DFT results

RPBE//r²SCAN+rVV10 run on HfF4(-111), reaction Hf* + 4 F* + HNMe2(g) → Hf vacancy + HfF3(NMe2)(g) + HF(g) at a top Hf atom (originally bonded to 6 F), 1.78 nm² slab cell (remark: r2SCAN+rVV10 missed its lab check on which materials etch) finished: overall reaction energy per atom removed = 2.33 eV